Calculated properties

[r2SCAN] Y2HfO5 in Pnma: rms displacement at 298 K (O, a) = 0.081 Å, rms displacement at 298 K (O, b) = 0.076 Å, rms displacement at 298 K (O, c) = 0.084 Å